DFT results

Compound & Space group & System & Theory & Remark & Result \\
\hline
MgSnAl$_{4}$O$_{8}$ & No. 12 & - & SevenNet-l3i5 (machine-learned potential) & - & compression modulus 163 GPa \\
γ-TiFeH$_{2}$ & No. 65 & - & DFT-PBE & - & net magnetic moment μ 0.10 μB per atom \\
MnSe$_{2}$ & No. 205 & (001) biaxial strain, ε = +1% & DFT-PBEsol & not the ground state & calculated density 7.147 g/cm^3; average distance from each atom to its closest neighbor 2.401 angstrom; shortest Se nearest-neighbour distance 2.401 angstrom; longest Se–X distance (X = first-shell neighbor) 2.579 angstrom; strain perpendicular to the (001) plane -0.323 % \\
AgCuI$_{2}$ & No. 156 & - & GFN1-xTB (tight binding) & - & calculated min. direct gap 2.634 eV \\